Formula  Theory  Average work function [eV]  Facet-to-facet variation in work function [meV]
compound CuBe (B₂) with beryllium richness equal to 0.8  DFT (PBE)  4.41  124